According to RPBE//rev-vdW-DF2, AlH(CH3)Br* → Al(CH3)Br* + H* on Al/Sc-terminated Al3Sc(111) has a barrier height from the adsorbed reactant to the transition state of 0.01 eV and a transition-state energy referenced to the vapor-phase reactant of -1.04 eV. According to rev-vdW-DF2, CH2NH2* → CHNH2* + H* on Cu(111) has a C-H bond length in the transition state (breaking bond) of 1.51 Å, a magnitude of the imaginary frequency at the transition state in the rigid-slab approximation of 788 cm^-1, a net charge on the adsorbate at the saddle point (Bader partitioning) of -0.11 e and a ZPE correction to Ea,fwd of -0.21 eV. According to harmonic transition-state theory on r2SCAN+rVV10//rev-vdW-DF2, Ta(CH3)2(NH2)Cl2* → Ta(CH3)2(NH)Cl2* + H* on the N-terminated ε-TaN(10-11) surface (remark: the same calculation in rev-vdW-DF2 missed its lab check on barriers; a reactant or product has no intact minimum) has a log₁₀ of the forward rate constant kf (s⁻¹) at 200 °C of 2.9, a log₁₀ of the forward rate constant kf (s⁻¹) at 300 °C of 4.9 and a log₁₀ of the forward rate constant kf (s⁻¹) at 400 °C of 6.4. At the RPBE level, the jump of one solute Cr atom into a neighboring Al vacancy in Al (space group Fm-3m) (2.83 Å jump with fractional vector 0, 0.5, 0.5) (remark: not checked against measurements) shows a forward hop barrier of 1.06 eV. According to DFT-r2SCAN, an O atom (bonded to 1 In, 1 Ga and 1 Zn at 1.80 to 2.10 Å) in amorphous-phase InGaZnO4 (defect-free, melt-quenched sample 8) (remark: such values missed their lab check; a learned potential made the glass) has a ¹⁷O quadrupolar coupling constant C_Q of 5.44 MHz and a quadrupole asymmetry parameter η of 0.46. At the HSE06 + Boltzmann transport with a constant relaxation time level, Au3In3Sr (space group Pmmn, orthorhombic) (r2SCAN-optimized geometry with lattice parameters a < b < c) (remark: the same calculation in r2SCAN missed its lab check on Hall coefficients for a constant mean free path; a component's sign depends on the scattering that is assumed) shows a low-field ordinary Hall constant at 295 K for a field applied along the a direction (positive if hole-like) of 4.08 ×10⁻¹⁰ m³/C, a low-field ordinary Hall constant at 295 K for a field applied along the b direction (positive if hole-like) of 1.55 ×10⁻¹⁰ m³/C, an ordinary weak-field Hall coefficient at 295 K with the field along the c axis (negative for electron-like carriers) of 0.567 ×10⁻¹⁰ m³/C and an ordinary Hall effect (OHE) coefficient averaged over orientations at 295 K (weak field, negative for electrons) of 2.07 ×10⁻¹⁰ m³/C. According to harmonic transition-state theory on rev-vdW-DF2, Nb(CO)3* dissociation to Nb(CO)2* + CO* on NbSi2(10-12)-Si (remark: this method missed its lab check on barriers) has a log₁₀ of the forward rate constant kf (s⁻¹) at 200 °C of 9.5, a log₁₀ of the forward rate constant kf (s⁻¹) at 300 °C of 10.0, a log₁₀ of the forward rate constant kf (s⁻¹) at 400 °C of 10.4 and a log10 kb (s⁻¹ per site, unit coverages) at 300 °C of 9.7. At the LC-ωPBE-D3(BJ)/SMD//B3LYP-D4 level, the aqueous oxidation of the Si-Si bond of Si(OH)-Si across the dimer of a nine-atom cage cut from Si(100) and capped with H (a cluster model of silicon) by peracetic acid (microsolvated by 3 additional H2O, c(etchant) = 1 mol/L, oxidation in multiple steps) (remark: this method missed its lab check; in ωB97M-V/SMD it lies below a neighboring minimum, so is no barrier from that side) shows a Gibbs free energy of the first transition state (Si-O bond formation and H transfer) relative to the separated reactants at 25 °C of 76.0 kJ mol⁻¹. At the r2SCAN+rVV10 level, one H2 molecule in OSG (SiCOH) with one methyl group per three Si atoms (modeled as Si30C10O55H30) (most favorable site in one cell, center to nearest glass atom 2.77 Å before insertion, shortest contact after insertion 2.82 Å for H–H, no thermal motion) (remark: the glass is a bond-switching model) shows an ω_harm of the guest (highest mode, fixed host) of 4360 cm^-1, a 2nd highest harmonic vibrational wavenumber of the guest in the rigid glass of 230 cm^-1, a 3rd highest harmonic eigenfrequency of the guest with the glass immobilised of 200 cm^-1, a harmonic vibrational frequency of the guest's 4th highest mode with the glass atoms frozen of 120 cm^-1 and a harmonic vibrational frequency of the guest's 5th highest mode with the glass atoms frozen of 120 cm^-1. According to r2SCAN ΔSCF, an O-on-C substitution complexed with a B-on-Si substitution in 4H-CSi (4H polytype, charge +1, on the Si site with 4 C at 1.88 to 1.89 Å and the C site with 4 Si at 1.88 to 1.90 Å, atom: O with 3 Si at 1.84 to 1.85 Å, part of the defect) (remark: such values missed their lab check) has a ΔEB(O 1s) relative to O_C (q = +2) of -0.71 eV, an O 1s initial-state CLS vs. O_C (q = +2) of -1.22 eV and a final-state contribution to the O 1s core-level shift relative to O on the C site in charge state +2 of 0.51 eV. At the ωB97M-V//ωB97X-D3(BJ) level, the gas-phase dissociative ionization e⁻ + BMe(PH3) → B(PH3) + CH3⁺ + 2 e⁻ (remark: not checked against measurements; a ground state's spin is unsure) shows a thermochemical threshold Eth(0 K) of 13.40 eV. At the DFT-PBEsol level, a 2-atom Rh cluster on α-cristobalite SiO2(101) with 4.9 Cl per nm² (lowest form found, unreacted with the surface) (remark: the same calculation in r2SCAN+rVV10 missed its lab check; rests on an intact structure that is metastable against reacting with the surface; the flat form may be barely stable, or a saddle) shows an energy gain per atom on clustering of isolated adatoms (positive if clustering is favourable) of 0.39 eV, an adatom detachment energy (one atom, final state an isolated adatom) of 0.77 eV, an energy per atom relative to the bulk metal of 4.03 eV and a per-atom atomization energy of the supported cluster, to free atoms and the bare surface of 2.65 eV. At the ωB97M-V//ωB97X-D3(BJ) level, the gas-phase dissociation ZnH(OtBu)⁻ → ZnH + OtBu⁻ (remark: not checked against measurements; the ion is at best metastable) shows an energy change on dissociation at 0 K of 1.91 eV. At the HSE06 on r2SCAN+rVV10 geometries level, ZrO2 with the monoclinic P21/c structure, Cd acceptors on 3.12% of the cation sublattice, O-site vacancies (1.56%) providing charge compensation (no applied stress, one SQS realization with cell contents Zr31CdO63) (remark: not checked against measurements) shows a relative energy with respect to the ferroelectric Pca2_1 phase of -61.7 meV per formula unit. At the r2SCAN+rVV10 level, the 180° domain wall on (100) in polar orthorhombic (Pca21) HfO2 (with the tetragonal pattern reversed and the polar layers in register, at -1% biaxial strain across the polar axis) (remark: not checked against measurements) shows a γDW of 226.3 mJ/m², a barrier for the whole wall to move one step with oxygen crossing the cation plane of 37.8 mJ/m², a field that removes the barrier for the whole wall to move at 0 K (with oxygen crossing the cation plane) of 4.1 MV/cm, a polarisation change across the domain wall, with oxygen crossing the cation plane of 134.8 μC cm⁻² and an excess length normal to the domain wall of -5 pm. At the transition-state theory on rev-vdW-DF2//r2SCAN+rVV10 level, (1-ethyl-1,4-cyclohexadiene)(ethylbenzene)ruthenium adsorbed on a full inhibitor layer of butanal (bound by butanal → C4H7O* + ½ H2; 3.8 per nm²), less one molecule per cell, on clean Ru(0001) (1.57 nm² periodic slab, gas held at 10 Pa) (remark: not checked against measurements; with estimated vibrations) shows a base-10 logarithm of the equilibrium fractional coverage of the intact adsorbate at 250 °C, without reactions of -8.6. At the r2SCAN+rVV10 level, a free-standing (101) slab of polar orthorhombic (Pca21) ZrO2 with 8 cation layers (c as the polar axis, uptake of 2 H2O per surface in a 37 Å² cell) (remark: not checked against measurements; it may have no barrier to the lower form; only metastable) shows an interlayer relaxation between cation layers 7 and 8 relative to the bulk (numbered from the positive polar surface) of -5.6 %. At the r2SCAN + Boltzmann transport level, BaAg5 (space group P6/mmm) (remark: this method missed its lab check) shows a ρa(295 K), phonon-limited of 38.2 μΩ·cm, a ρph along the c axis at 295 K of 12.5 μΩ·cm and a direction-averaged phonon-limited resistivity at 295 K of 22.6 μΩ·cm. At the DFT-PBEsol level, rutile TiO2 with 2 Zr for Ti in 8 formula units (one quasi-random cell, stress-free, space group P1, the ideal rutile cell's axes a ≤ b, single domain at 0 K and fixed strain) (remark: the same calculation in r2SCAN+rVV10 missed its lab check; seems to include a switch that may be irreversible; the cell is polar, so this may be a frozen ferroelectric's response; undoped rutile TiO2 comes out much too soft) shows a ΔD/(ε0 ΔE) along b between E = ±1 MV/cm of 294, an induced polarisation along the b axis at 1 MV/cm, in the stiffer sense of 10.68 μC cm⁻², an energy storage density at 1 MV/cm along b, in the stiffer direction of 5.30 J/cm³, an induced polarization along b at 1 MV/cm for the field polarity with the larger response of 41.28 μC cm⁻² and a b-axis energy storage density (ESD) at 1 MV/cm in the softer sense of 6.16 J/cm³. According to DFT-HSE06, V_O–H complex near the a-SiO2/a-InGaZnO4 interface, model 2 (6.4 Å deep in a-InGaZnO4, measured from interface 2) (remark: one site in one model; one charge is only metastable; the glass itself may hold the carrier; the passivant doesn't stay bonded at the defect; includes a wider rearrangement of the stack; this method missed its lab check) has an E(+3/+1) − EV, with EV of amorphous InGaZnO4 of 3.13 eV. According to transition-state theory on HSE06-D3(BJ)//r2SCAN+rVV10, the reaction AsH2* + H* → AsH* + H2(g) (elimination from an adsorbed fragment; the group's H leaves with the other site's H) at two bonded surface atoms (Si-AsH2 and Si-H) on otherwise passivated Si(110):H surface (A_cell = 1.25 nm²) (remark: not checked against measurements; a spin crossing wasn't calculated) has a log_10 of the elementary rate constant k in s⁻¹ for passage over the barrier at T = 400 °C of -1.5, a log_10 of the elementary rate constant k in s⁻¹ for passage over the barrier at T = 600 °C of 2.1, a log_10 of the elementary rate constant k in s⁻¹ for passage over the barrier at T = 800 °C of 4.4 and a log_10 of the elementary rate constant k in s⁻¹ for passage over the barrier at T = 1000 °C of 5.9. According to LAK on r2SCAN geometries, an O atom (bonded to 3 Ga; 3.16 Å from the defect) at interstitial H (charge +1; as a hydroxyl; nearest metals Ga at 2.4 Å, Ga at 2.5 Å, Ga at 2.8 Å, Ga at 3.3 Å and Ga at 3.3 Å) in amorphous Ga2O3 (remark: such values missed their lab check; a learned potential made the glass; includes a lasting rearrangement of the glass) has a ¹⁷O quadrupolar coupling constant C_Q of 4.52 MHz. According to rev-vdW-DF2, SiI* + H* → HI* + Si* on an Co/Si-terminated CoSi(100) slab (remark: this method missed its lab check; the saddle is mainly another motion than the bond's breaking; the top lies below the separated reactants or products) has a ΔE‡ from the separately adsorbed reactants of 1.15 eV. At the r2SCAN + Landauer transport level, the hcp Ru(0001) / C40 VSi2(0001) junction (bottom-to-top order, commensurate at 3:1 surface unit cells, ≤1.7% strain, close-packed directions aligned) (remark: this method missed its lab check on sharp joins of pure metals; an idealized interface) shows a specific resistance of 2.81 fΩ m², an average electron reflection coefficient, incident from the bottom Ru of 87.0 %, a R̄ for electrons incident from the upper VSi2 of 39.3 % and an areal Landauer conductance of 0.2251 ×10¹⁵ S/m². At the detailed balance with unit sticking on rev-vdW-DF2 level, CH3Cl adsorbed on θ-CuAl2(001) with Al termination (remark: this method missed its lab check on binding energies) shows a log10(kd/s⁻¹) for desorption at 200 °C of 11.5, a log10(kd/s⁻¹) for desorption at 300 °C of 11.9 and a log10(kd/s⁻¹) for desorption at 400 °C of 12.1. According to ωB97M-V/C-PCM//B3LYP-D4, the aqueous cleavage of the In-P bond of In(OH)2(H2O)-PH2 (a cluster model of InP) by acid hydrolysis with H3O⁺ (3 further explicit waters, etchant at 1 mol/L, hydrolysis) (remark: this method missed its lab check; the metal has fewer neighbors than in many solids, so may react far more easily than its film; the metal may hold too few waters; ωB97M-V's barriers on metals are below measured ones) has a Δ‡G at 25 °C (greatest increase from the reactants or any preceding local minimum) of 107.2 kJ mol⁻¹ and a log10 k (Eyring, per bond, k in s⁻¹, 25 °C, 1 M etchant) of -6.0. At the rev-vdW-DF2 level, the reaction Al(CH2CHCH2)Cl2* → AlCl2* + CH2CHCH2* on Al/Rh-terminated RhAl(110) (remark: this method missed its lab check) shows a barrier height from the adsorbed reactant to the transition state of 0.29 eV and a transition-state energy referenced to the vapor-phase reactant of -2.27 eV. According to DFT-PBEsol, lanthanum and titanium co-doped monoclinic Hf0.5Zr0.5O2 (P21/c) on 6.25% and 3.12% of cation sites respectively, with 1.56% of O sites vacant for charge compensation (no applied stress, one SQS realization with cell contents Zr15Hf14La2TiO63) (remark: not checked against measurements) has an orientationally averaged ε∞ of 5.14. At the binary-encounter-Bethe (BEB) theory on Hartree-Fock orbitals with an ωB97M-V threshold level, gaseous WOI (name: iodooxotungsten) (remark: not checked against measurements; Hartree-Fock's electronic state may differ from DFT's) shows a maximum total electron ionization cross section σ_max of 10.7 Å² and an electron energy at the ionization cross section maximum of 66 eV. According to HSE06 on r2SCAN+rVV10 geometries, planar-constrained hexagonal h-Al0.67Sc0.33N with 2.08% of the cations replaced by B (no applied stress, one SQS realization with cell contents Al31Sc16BN48) (remark: not checked against measurements) has an energy difference from the wurtzite phase, E − E_wurtzite of 89.4 meV per formula unit. According to r2SCAN+rVV10//rev-vdW-DF2, an adlayer of CH3C on Co/Si-terminated CoSi2(110) (1.21 nm² cell) (remark: not checked against measurements; the surface itself rearranges; may be too high, as it was run without spin) has an average formation energy per adsorbate with respect to CH4 and H2 gases, 8.2 adsorbates/nm² of 2.10 eV and an average formation energy per adsorbate with respect to CH4 and H2 gases, 9.9 adsorbates/nm² of 2.30 eV. According to r2SCAN-D4//ωB97X-D3(BJ), the GeF⁻ + O dissociation channel of electron attachment to an isolated GeOF molecule (remark: not checked against measurements) has a thermochemical threshold Eth(0 K) of 3.15 eV.